DFT results

SCAN+rVV10 run on LaYMn4Si4 in No. 123, neutral silicon-on-manganese antisite defect, 30-atom supercell, referenced to the pure elements (remark: doubtful: it includes the strain energy of another functional's geometry) finished: formation energy = 0.6 eV
DFT-PBEsol run on TaNbRu4Rh2 in No. 25, neutral niobium vacancy, 32-atom supercell, referenced to the pure elements finished: formation energy = 4.8 eV
BEEF-vdW run on Co2NiCuAl4 in No. 123, neutral nickel vacancy, 32-atom supercell, referenced to the pure elements (remark: doubtful: it includes the strain energy of another functional's geometry) finished: formation energy = 1.1 eV
DFT-PBEsol run on LaYRh4Si4 in No. 123, neutral yttrium vacancy, 40-atom supercell, referenced to the pure elements finished: formation energy = 4.6 eV
PET-OMat-S+D3(BJ) (machine-learned potential) run on KNaAl2Si2 in No. 99, neutral sodium vacancy, 48-atom supercell, referenced to the pure elements finished: formation energy = 1.0 eV
DFT (LDA) run on Ga2PbBr6 in No. 146, neutral copper interstitial, 36-atom supercell, referenced to the pure elements (remark: doubtful: it includes the strain energy of another functional's geometry) finished: formation energy = 2.1 eV
DFT-PBEsol run on Ga2Al2PAs3 in No. 42, neutral aluminum vacancy, 40-atom supercell, referenced to the pure elements finished: formation energy = 4.1 eV
DFT-HSE06 run on Sc2In3 in No. 83, neutral indium vacancy (next to 8 In and 4 Sc), supercell of 30 atoms, under scandium-rich conditions (remark: doubtful: it includes the strain energy of another functional's geometry) finished: formation energy = -0.1 eV
DFT-r2SCAN run on Ba3Ti2MnO9 in No. 164, neutral manganese-on-titanium antisite defect, 45-atom supercell, referenced to the pure elements (remark: doubtful: the cells may differ in a second way, such as a distortion that only some of them made, so their differences needn't come from the stated change) finished: formation energy = 4.5 eV
vdW-DF3-opt1 run on Sn7Ge9 in Cm, neutral Sn vacancy (site 4 of 7), 48-atom cell, Sn-rich (remark: doubtful: it includes the strain energy of another functional's geometry) finished: formation energy = 1.8 eV
DFT-r2SCAN run on MgSnC2O6 in No. 148, neutral carbon vacancy, 40-atom supercell, referenced to the pure elements finished: formation energy = 4.8 eV
r2SCAN+D3(BJ) run on Nb3W4 in No. 146, neutral tungsten vacancy (site 2 of 2), supercell of 35 atoms, under niobium-rich conditions finished: formation energy = 4.4 eV
DFT-HSE06 run on InWO4F in C2/m, neutral W vacancy, 42-atom cell, from the pure elements finished: formation energy = 18.3 eV
DFT-HSE06 run on K2NaSbCl6 in No. 146, neutral chlorine self-interstitial, 30-atom supercell, referenced to the pure elements finished: formation energy = 0.6 eV
DFT-PBEsol run on HfSn2GeO8 in No. 115, neutral oxygen vacancy (next to 1 Hf and 2 Sn), 24-atom supercell, referenced to the pure elements finished: formation energy = 4.1 eV
MACE-MPA-0 (machine-learned potential) run on La8SiSb5 in No. 82, neutral nitrogen interstitial, 28-atom supercell, referenced to the pure elements finished: formation energy = -1.6 eV
PET-OMat-S (machine-learned potential) run on Mg3Y3AgCuZn in No. 174, neutral copper-on-magnesium antisite defect, 27-atom supercell, referenced to the pure elements finished: formation energy = 0.3 eV
DFT (LDA) run on In3N2P in No. 9, neutral phosphorus self-interstitial, 36-atom supercell, referenced to the pure elements (remark: doubtful: it includes the strain energy of another functional's geometry) finished: formation energy = 2.2 eV
DFT-r2SCAN run on Al5P4Sb in Cm, neutral P vacancy (site 3 of 4), 50-atom cell, from the pure elements finished: formation energy = 4.5 eV
DFT-HSE06 run on Mo2V2S5Te3 in No. 156, neutral molybdenum vacancy (next to 6 S), 36-atom supercell, referenced to the pure elements (remark: doubtful: it includes the strain energy of another functional's geometry) finished: formation energy = 6.0 eV
DFT-r2SCAN run on La2YAg in No. 12, neutral silver self-interstitial, 32-atom supercell, referenced to the pure elements finished: formation energy = 0.1 eV
DFT-r2SCAN run on tetragonal germanium phosphide, neutral phosphorus vacancy, supercell of 32 atoms, under germanium-rich conditions (remark: doubtful) finished: formation energy = 1.4 eV
DFT-HSE06 run on RbGaF3 in No. 1, neutral copper interstitial, 30-atom supercell, referenced to the pure elements (remark: doubtful: two programs disagree under PBEsol) finished: formation energy = 2.6 eV
MS2 run on Ru4Rh5 in I4/mmm, neutral O interstitial, 27-atom cell, Rh-rich (remark: doubtful: it includes the strain energy of another functional's geometry) finished: formation energy = 1.3 eV